Compound  Case  Functional  Remark  Result
(101)-oriented alpha-cristobalite SiO2 with 4.9 Q3 Si-OH surface sites per nm²  band of the symmetric C-H stretch of CH3 bonded to N (2 modes per cell) at the reacting site after the step O-H* + SiMe2(NMe2)2 → O-SiMe2(NMe2)* + HNMe2, simulation cell of 1.6 nm²  PBEsol  not checked against measurements; the product may have lower forms; rough, from few k-points  IIR per cell (in-plane, x + y) 30 km/mol
β-phase Si3N4 (0001) surface with areal densities of 6.0 NH2/nm² and 6.0 NH/nm²  band of the bend of CH bonded to two C and Hf (the 2nd highest in wavenumber of 5 such; 3 modes per cell) at the reacting site after the step N-H* + Hf(MeCp)2Me(OMe) → N-Hf(MeCp)2(OMe)* + CH4, simulation cell of 1.5 nm²  r2SCAN+rVV10  not checked against measurements; the product may have lower forms  surface-normal component of the infrared intensity per cell 1.2 km/mol
otherwise H-covered Si(001)-2×1  band of the scissor of BH2 bonded to Ge and Si (one mode per cell) at the reacting site after the step B2H6(g) → BH3* + BH3(g) (at the two atoms of one dimer (bare Si and bare Ge)), 2.4 nm² cell  r2SCAN+rVV10  not checked against measurements; this method's intensities are noisy on Si and Ge, and weak ones by twofold or more; the product may have lower forms  surface-normal component of the infrared intensity per cell 19 km/mol